Computed values

(CH3)3CNH2 adsorbed on Ru(0001) precovered with 4.9 C2H5 per nm², 1.02 nm² cell
functional: rev-vdW-DF2
remark: the layer rearranges into a higher form than its reference, and a lower one may exist; the layer has a lower arrangement that the search missed; the search may have missed a lower arrangement of the layer
shortest N–Ru bond length between adsorbate and surface: 2.28 Å
longest C-C bond length in the adsorbate: 1.54 Å
d(C–N) in the adsorbate: 1.50 Å